Simulation summary

compound; symmetry; system; theory; remark; result
transformation of surface-bound Cp into surface-bound CHCHCHCHCH on Ni(111); -; -; rev-vdW-DF2; -; "r‡(C–C), breaking bond 2.04 Å; ν_imag of the transition state (magnitude, slab frozen) 385 cm^-1; Q_ads^TS (Bader, net) -0.56 e; ΔE_ZPE‡ for the forward reaction -0.09 eV"
YCp3 adsorbed on α-cristobalite SiO2(101) with 4.9 single silanols per nm²; -; molecular adsorption, coverage 0.61 nm⁻²; rev-vdW-DF2//r2SCAN+rVV10; the same calculation in r2SCAN+rVV10 missed its lab check; adsorption energy, defined as E(adsorbate/surface) − E(surface) − E(free adsorbate) -1.29 eV
Cl-terminated Si(111) (one Cl per surface Si atom); -; etch step (*Si)3SiCl + HF(g) → (*Si)3SiF + HCl(g) (HF replacing Cl), 1.15 nm² surface cell; transition-state theory on RPBE//r2SCAN+rVV10; "r2SCAN+rVV10 missed its lab check on barriers; a higher saddle may lie on the way"; "common logarithm of the rate in s⁻¹ per empty site for crossing the barrier from the gas at 1 Torr and 25 °C -25.9; common logarithm of the rate in s⁻¹ per empty site for crossing the barrier from the gas at 1 Torr and 250 °C -13.6; common logarithm of the rate in s⁻¹ per empty site for crossing the barrier from the gas at 1 Torr and 600 °C -7.0"
bare W(110) vs. amorphous Si3N4 (4.3 nm⁻² NH2, 4.3 nm⁻² NH); -; "initial uptake of MoCl5 after the inhibitor diethyl disulfide (100 Pa; a full layer wherever it stays), precursor gas at 10 Pa"; transition-state theory on optB88-vdW//r2SCAN+rVV10 (no better than guessing on published processes); "r2SCAN+rVV10 missed its lab check on sticking probabilities; first steps on ideal surfaces, not a film's selectivity; one patch of a glass that a learned potential made; the slab has a lower form; this approach missed its lab check on selectivity; uptake on Si3N4 may be too high; uptake on W(110) is rough"; "log10(R_W(110)/R_Si3N4) for uptake at 250 °C 0.0; log10(R_W(110)/R_Si3N4) for uptake at 400 °C 0.0; log10(R_W(110)/R_Si3N4) for uptake at 550 °C 0.4"
gas-phase dissociative ionization e⁻ + Ir(cod) → Ir⁺ + cod + 2 e⁻; -; cod: 1,5-cyclooctadiene; ωB97M-V//ωB97X-D3(BJ); "not checked against measurements; far from the other functionals; includes a large, rough spin-orbit shift; a ground state's spin is unsure"; thermodynamic threshold energy at 0 K 11.85 eV
gaseous Ru(OH)3; -; name: trihydroxoruthenium; binary-encounter-Bethe (BEB) theory on Hartree-Fock orbitals with an ωB97M-V threshold; "not checked against measurements; Hartree-Fock's electronic state may differ from DFT's"; "σ_ion (total, electron impact, 70 eV) 9.59 Å²; σ_ion (total, electron impact, 100 eV) 9.86 Å²; σ_ion (total, electron impact, 200 eV) 8.53 Å²; σ_ion (total, electron impact, 500 eV) 5.38 Å²; σ_ion (total, electron impact, 1000 eV) 3.36 Å²"
aqueous equilibrium [Ce(H2O)9]⁴⁺ + C2H3O2⁻ ⇌ [Ce(C2H4O2)(OH)(H2O)7]³⁺ + H2O; -; ligand, in any protonation state: acetate; PBE0-D3(BJ)/SMD//B3LYP-D4 with no outer waters; "the same calculation in ωB97M-V/SMD missed its lab check; the method's mean absolute error on like measurements is 8.8 log units"; binding constant expressed as log10 K at 25 °C 15.7
InGaZnO4 (amorphous, quench rate = 270 K/ps); -; "O atom (bonded to 1 In, 1 Ga and 1 Zn; 3.84 Å from the defect) at interstitial H (charge -1; as H on metal; nearest metals Zn at 1.7 Å, In at 2.0 Å, Zn at 2.1 Å, Ga at 2.7 Å and Ga at 3.4 Å)"; HSE06 on r2SCAN geometries; "such values missed their lab check; a learned potential made the glass; usually not the lowest form at this charge"; ¹⁷O QCC (C_Q) -5.84 MHz
amorphous HfO2 with 6.7 OH per nm²; -; "reaction [C6H6N]* + Hf(MeCp)2Me2 → Me* + [C6H6N]Hf(MeCp)2Me (Hf(MeCp)2Me2 = dimethylbis(methylcyclopentadienyl)hafnium) at a full inhibitor layer of aniline (bound by aniline + OH* → C6H6N* + H2O; 4.2 per nm²), less one molecule per cell,, 1.19 nm² cell, gas at 10 Pa"; transition-state theory on optB88-vdW//r2SCAN+rVV10; "not checked against measurements; from a constrained structure, not a true saddle; one patch of a glass that a learned potential made; with estimated vibrations"; "log10 of the net turnover frequency in s⁻¹ at 150 °C, neglecting competing reactions -12.6; log10 of the net turnover frequency in s⁻¹ at 250 °C, neglecting competing reactions -10.8; log10 of the net turnover frequency in s⁻¹ at 350 °C, neglecting competing reactions -9.6"
tetragonal polymorph of HfO2 (P42/nmc) with cerium replacing 18.8% of the host cations; -; fully relaxed Hf26Ce6O64 supercell, one special quasi-random structure; r2SCAN+rVV10; "this method missed its lab check; the tetragonal cell is distorted, and is tetragonal only on average"; E − E_Pca2_1 16.7 meV per formula unit
F-precovered Mo(110) (10.7 F per nm²) with adsorbed CH3CH2O; -; surface cell area 1.12 nm²; RPBE//rev-vdW-DF2; "the same calculation in rev-vdW-DF2 missed its lab check on clean surfaces; the layer has a lower arrangement that the search missed"; "formation energy referenced to gas-phase CH4, H2O and H2 1.15 eV; adsorption energy penalty vs. the clean surface (positive = weaker binding) 0.18 eV"
amorphous Si3N4, surface groups: 4.3 NH2/nm² + 4.3 NH/nm²; -; "reaction N-H* + Ru(tmm)(CO)3 → N-Ru(CO)3(tmm·H)* (Ru(tmm)(CO)3 = tricarbonyl(trimethylenemethane)ruthenium) at a full inhibitor layer of hexafluoroacetylacetone (enol) (bound by Hhfac + NH2* → C5HO2F6* + NH3; 1.7 per nm²), less one molecule per cell,, lateral cell area 1.16 nm², under 10 Pa of gas"; transition-state theory on r2SCAN+rVV10; "not checked against measurements; its edge-sharing tetrahedra may be unusually reactive; one patch of a glass that a learned potential made; the slab has a lower form; with estimated vibrations"; "Arrhenius activation energy referenced to the adsorbed state at 250 °C 1.13 eV; log₁₀ of the Arrhenius prefactor for the surface reaction starting from the adsorbed state, in s⁻¹, at 250 °C 13.0; log k (base 10, k in s⁻¹) for the surface reaction from the adsorbed state at 250 °C 2.1; decadic logarithm of the reverse reaction rate constant, k in s⁻¹, at 250 °C 4.9; base-10 logarithm of the per-site forward rate in s⁻¹ at 250 °C, assuming no reverse reaction -4.9"
amorphous multicomponent oxide with In, Ga and Zn cations in a mole ratio of 1:3:2; -; "Zn atom (neighbours O at 1.96, 2.04, 2.13, 2.19 and 2.29 Å; nearest metal Zn at 2.77 Å; 4.29 Å from the defect) at interstitial H (charge 0; as H on metal; nearest metals Zn at 1.7 Å, Ga at 2.8 Å, Ga at 2.8 Å, Zn at 3.0 Å and Zn at 3.1 Å)"; r2SCAN meta-GGA; "a learned potential made the glass; the structure isn't a minimum in HSE06; the isotropic part lacks core polarization; this form is never the stable one in HSE06"; "⁶⁷Zn isotropic hyperfine parameter A_iso -1.5 MHz; principal value of A(⁶⁷Zn) with the smallest magnitude 0.8 MHz; principal value of A(⁶⁷Zn) with the second-largest magnitude -2.3 MHz; zinc-67 principal hyperfine parameter A of largest magnitude -3.2 MHz"
alpha-quartz GeO2; P3121; interstitial H, charge 0, spin 1/2, about C1 symmetry, nucleus: O with 1 H at 0.98 Å and 1 Ge at 1.78 Å, 2.24 Å from the atom with the most spin; HSE06 hybrid DFT; this charge is never the stable one; "smallest-magnitude principal value of the ¹⁷O hyperfine tensor -205 MHz; intermediate-magnitude principal value of the ¹⁷O hyperfine tensor -206 MHz; principal component of A(¹⁷O) with the largest absolute value -244 MHz; core-polarization contribution to the ¹⁷O isotropic hyperfine coupling constant 6.45 MHz"
substitutional Pt at the Al site 5.5 Å below the Al-terminated γ-TiAl(110) surface; -; Miller indices refer to the four-atom cell; rev-vdW-DF2; -; "signed vertical distance of Pt above the clean slab's top atoms -5.56 Å; off-centre displacement of the platinum atom 0.02 Å; Pt–Al nearest-neighbour distance 2.73 Å; Pt–Ti nearest-neighbour distance 2.83 Å; Bader effective charge of Pt -2.62 e; maximum atomic displacement d_max in the host 0.10 Å"
insertion reaction SiHCl3 + SiF2 → SiHF2SiCl3 in the gas phase; -; -; ωB97X-D3(BJ); -; "activation entropy ΔS‡ at 298 K and 1 bar for the singlet pathway from isolated reactants -160.8 J/(mol K); ΔE_ZPE (singlet TS minus separated reactants) 1.5 kJ/mol"
amorphous Si2N2O network; -; reaction Si-O + NH3 → Si-NH2 + H-O of one molecule with one Si-O bond, activated complex for one scissile bond of 1.63 Å, chosen for a low-energy TS, Si under attack linked to 3 O and 1 N, leaving-group O linked to 2 Si at 120° to that bond; r2SCAN+rVV10; "a learned potential made the glass; the attacked bond doesn't fully break"; "imaginary frequency (rest of the glass fixed) 931 cm^-1; Si–O distance for the scissile bond (attacked to departing atom) 1.94 Å; internuclear distance r between the attacked silicon and the nitrogen of the attacking molecule 1.81 Å; d(N_molecule–H_transferred) 1.37 Å; O···H distance (leaving atom to transferred atom) 1.14 Å"
wurtzite AlN with Sc on 16.7% of the cation sites; -; (0001) film at 0% biaxial strain, one quasi-random Al40Sc8N48 cell, lowest unconstrained path found for polarization reversal in 48 formula units; HSE06 on r2SCAN+rVV10 geometries; not checked against measurements; polarisation switching barrier 74.6 meV per formula unit
bare (0001) face of ruthenium; -; (dimethylamino)dimethyl(3,3,3-trifluoropropyl)silane adsorbed, 1.01 nm² supercell; transition-state theory on r2SCAN+rVV10; -; "Arrhenius activation energy Ea,des for desorption of the intact molecule, T = 250 °C 1.62 eV; log10 of the attempt frequency for molecular desorption in s⁻¹ at 250 °C 19.9; lg(k_des/s⁻¹), molecular desorption, T = 150 °C 0.7; lg(k_des/s⁻¹), molecular desorption, T = 250 °C 4.4; lg(k_des/s⁻¹), molecular desorption, T = 350 °C 6.8; lg(k_des/s⁻¹), molecular desorption, T = 450 °C 8.6"
gas-phase dissociative ionization e⁻ + MeOCH2CH2OMe → CH3OCH2CH2 + OCH3⁺ (rearranged) + 2 e⁻; -; parent molecule: 1,2-dimethoxyethane; CCSD(T)//ωB97X-D3(BJ); -; thermodynamic threshold energy at 0 K 10.76 eV
Pmmn Cu3Al(100) with one adsorbed Cl atom per cell; -; 92 Å² surface cell, with the a axis shorter than b; r2SCAN meta-GGA; -; "mean Al-Cl nearest-neighbour distance for bonds between added atoms and the substrate 2.33 Å; mean Cu-Cl nearest-neighbour distance for bonds between added atoms and the substrate 2.45 Å"
gaseous tris(cyclopentadienyl)lanthanum (LaCp3); -; "C atom (bonded to H, 2 C and La; one of 15 alike), free molecule"; PBEsol ΔSCF on r2SCAN+rVV10 geometries; its lab check passed, but lacked some of these elements; "vacuum-referenced C 1s core-level binding energy calibrated against one experimental peak 289.72 eV; C 1s BE shift from C with 4 bonded H neighbors in CH4 vapor -1.12 eV"
hydroxyl-covered anatase TiO2(001) with a terminal OH density of 4.7 × 10¹⁴ cm⁻²; -; "surface O atom (bonded to H and Ti, and to Ti of the adsorbate; 0.4 Å above the adsorbate-free surface's top heavy atom) beside the adsorbed product of the step O-H* + TiCl4 → O-TiCl3* + HCl, adsorbed at a surface density of 0.78 × 10¹⁴ per cm²"; PBEsol ΔSCF on r2SCAN+rVV10 geometries; "its lab check passed, but had no case like this; the real surface's full reconstruction is left out; the product may have lower forms"; "binding energy Eb of the oxygen 1s level with respect to the vacuum level of the surface without adsorbates (calibrated to one measured line) 537.55 eV; O 1s core-level shift with respect to the substrate line 1.87 eV"
gas-phase dissociation Ga(EtCp)Me2 → Ga(EtCp)Me + CH3; -; -; B2GP-PLYP-D3(BJ)//ωB97X-D3(BJ); not checked against measurements; bond dissociation energy D_0 3.11 eV
[Ge(C3H2O4)2(H2O)2]⁰(aq); -; "octahedral, singlet, ligand bound by 4 carboxyl O; ligand, in any protonation state: malonate"; B3LYP-D4/C-PCM with no outer waters; -; largest harmonic wavenumber 3759 cm^-1
gaseous NiHF; -; name: fluorohydridonickel; B2GP-PLYP-D3(BJ)//ωB97X-D3(BJ); "not checked against measurements; spin-contaminated"; "vertical EA 1.70 eV; adiabatic electron affinity EA_ad 2.17 eV"
bare (100)-oriented germanium surface with asymmetric dimers in a primitive (2×2) pattern; -; "C atom (in C2H6Al; bonded to 3 H and Al; one of 2 alike) of reacted AlMe3 (split into C2H6Al (on Ge) and CH3 (on Ge)), adsorbed at a surface density of 0.78 × 10¹⁴ per cm²"; HSE06 ΔSCF on r2SCAN+rVV10 geometries; "its lab check passed, but had no case like this; other products may be lower"; binding energy Eb of the carbon 1s level with respect to the vacuum level of the surface without adsorbates (calibrated to one measured line) 288.45 eV
body-centered tetragonal In; -; monocrystalline, zero surface specularity, mean over crystallographic orientations; r2SCAN + a Boltzmann size-effect model; -; "ρ_film (5 nm, 295 K) 17.2 uOhm cm; ρ_film (10 nm, 295 K) 13.6 uOhm cm; ρ_film (20 nm, 295 K) 11.7 uOhm cm; ρ_film (50 nm, 295 K) 10.7 uOhm cm"
Co; P63/mmc; under [10-10] uniaxial compressive stress; GGA-PBEsol; -; "ε_trans (⊥ load, ⊥ [-12-10]) at ε_axial = −0.8% 0.1 %; ε_trans (⊥ load, ⊥ [-12-10]) at ε_axial = −2% 0.3 %; ε_trans (⊥ load, ⊥ [-12-10]) at ε_axial = −4% 0.5 %; ε_trans (⊥ load, ⊥ [-12-10]) at ε_axial = −6% 0.6 %; ε_trans (⊥ load, ⊥ [-12-10]) at ε_axial = −8% 0.4 %; ε_trans (⊥ load, ⊥ [-12-10]) at ε_axial = −8.4% 0.2 %"
4-atom Ni cluster on TiN(111) terminated by a complete NH layer at the positions of the next N layer; -; adsorption only, no surface reaction; RPBE; "the same calculation in r2SCAN+rVV10 missed its lab check; an idealized termination"; energy of the heaped or upright form less the flat-lying form 0.53 eV
Ir(CH3)(CO)3* + H* → Ir(CO)3* + CH4* on IrAl(110) (Al/Ir termination); -; -; optB88-vdW//rev-vdW-DF2; the same calculation in rev-vdW-DF2 missed its lab check; barrier height from the separately adsorbed reactants 1.01 eV
the aqueous cleavage of the Ga-O bond of Ga(OH)2(H2O)-OSi(OH)3 (a cluster model of a silicate of Ga) by acid hydrolysis with H3O⁺; -; 3 further explicit waters, etchant at 1 mol/L, hydrolysis; r2SCAN-D4/SMD//B3LYP-D4; "this method missed its lab check; the metal has fewer neighbors than in many solids, so may react far more easily than its film; the metal may hold too few waters; ωB97M-V's barriers on metals are below measured ones; forms with a further bridge, which can be much lower, were left out"; "Gibbs free energy barrier at 25 °C (largest rise from the reactants or any preceding minimum) 27.9 kJ/mol; log10 of the Eyring rate constant per bond (s⁻¹) at 25 °C and 1 M etchant 7.9"